Compound	Case	Theory	Remark	Transition level above valence band of bixbyite In2O3 (+1/0) [eV]
V_O near the interface of an amorphous Al₂O₃ layer on bixbyite In₂O₃(001)	z = 4.0 Å into a-Al₂O₃ (z = 0 at interface 1), bonding neighbors: 3 Al	HISS	one site in one model; one charge is only metastable; the same calculation in HSE06 missed its lab check	3.74